Computed values

At the DD-RSH-CAM level, a neutral vacancy on the nitrogen sublattice (site 4 of 6) in AlGa₄N₆Sc in P3m1 (supercell of 36 atoms) shows a calculated highest occupied to lowest unoccupied eigenvalue gap of 1.584 eV, a total spin moment ms of the cell of 1 Bohr magnetons and a largest single-site spin moment (m_max) of 0.145 Bohr magnetons. At the DD-r2SCANH level, Ge substituting for Al in LiCuAl2Se4 in I-42m (1 in 8) shows a calculated highest occupied to lowest unoccupied eigenvalue gap of 0.000 eV. At the PBEsol+D3(BJ) level, iodine at the sulfur position (site 1 of 3) in Ga₂In₂S₃Te in P3m1 (on 1 of 12 sublattice sites) shows a calculated highest occupied to lowest unoccupied eigenvalue gap of 0.000 eV. At the PBEsol level, strontium at the sodium position in CoCs₂F₆Na in R3̄m (on 1 of 4 sublattice sites) shows a calculated highest occupied to lowest unoccupied eigenvalue gap of 0.000 eV. According to optPBE-vdW, Co substituting for Ti in TiO2-II in Pbcn (12.5% Co) has a calculated highest occupied to lowest unoccupied eigenvalue gap of 0.208 eV. At the MS2 level, tin at the indium position in AlBi₂In in I4̄2d (on 1 of 8 sublattice sites) shows a calculated highest occupied to lowest unoccupied eigenvalue gap of 0.000 eV. At the mBEEF level, a neutral tellurium antisite on the antimony site (site 2 of 5) in Sb₅ScSe₃Te₆ in P1 (supercell of 30 atoms) shows a calculated highest occupied to lowest unoccupied eigenvalue gap of 0.000 eV. According to PBEsol+D3(BJ), BeHg₃Te₆Zn₂ in Cm has a calculated highest occupied to lowest unoccupied eigenvalue gap of 0.174 eV. According to PBEsol, a neutral As-on-Sb antisite (site 2 of 4) in Ga7BAs4Sb4 in P1 (32-atom cell) has a calculated highest occupied to lowest unoccupied eigenvalue gap of 0.000 eV. According to HSE06, Hg substituting for In (site 2 of 3) in In3Ga4AlN8 in R3m (1 in 9) has a calculated highest occupied to lowest unoccupied eigenvalue gap of 0.000 eV. At the r2SCAN level, NaH₃N₂C₂O₃ in P2₁/m shows a calculated highest occupied to lowest unoccupied eigenvalue gap of 2.317 eV. According to r2SCAN+rVV10, cobalt at the tin position in ilmenite-type CaO₃Sn (on 1 of 8 sublattice sites) has a calculated highest occupied to lowest unoccupied eigenvalue gap of 0.884 eV. At the r2SCAN+D4 level, a neutral hydrogen interstitial in STe₂Zn₃ in P6₃mc (supercell of 36 atoms) shows a calculated highest occupied to lowest unoccupied eigenvalue gap of 0.196 eV. According to vdW-DF2, As₄Ga₆InSb₃ in P1 (remark: doubtful: the k-points may have missed a band edge, or a crossing of bands) has a calculated highest occupied to lowest unoccupied eigenvalue gap of 0.110 eV. According to r2SCAN, mercury at the gallium position (next to 3 N and 1 P) in Al₅Ga₃N₄P₄ in Pm (on 1 of 6 sublattice sites) has a calculated highest occupied to lowest unoccupied eigenvalue gap of 0.000 eV. At the rVV10 level, a neutral vacancy on the tellurium sublattice (site 2 of 8) in GeSb₄SnTe₈ in Pm (supercell of 28 atoms) shows a calculated highest occupied to lowest unoccupied eigenvalue gap of 0.150 eV.